DFT results

ScAlPb4Nb2O12 in Amm2, #38 was studied in HSEsol (remark: doubtful: it includes the strain energy of another functional's geometry), where its energy of mixing from ScPb2NbO6 and AlPb2NbO6 in the Pmm2 structure equals -7.772 meV/atom.